Computed values

| formula | case | functional | remark | lg(k/s⁻¹), adsorbed state → TS, at 300 °C | lg(k/s⁻¹), adsorbed state → TS, at 400 °C |
|---|---|---|---|---|---|
| α-cristobalite SiO2(101) surface with a single-silanol density of 4.9 nm⁻² | reaction O-WCl4* + Si2H6 → O-WHCl3* + SiH2(SiH3)Cl (ligand swap with a co-reactant; following O-H* + WCl5 → O-WCl4* + HCl; the grafted W is bonded to one O and one OH of the surface), A = 1.63 nm² per surface cell | transition-state theory on rev-vdW-DF2//r2SCAN+rVV10 | not checked against measurements; the reference surface relaxed to a lower form | 5.0 | 6.1 |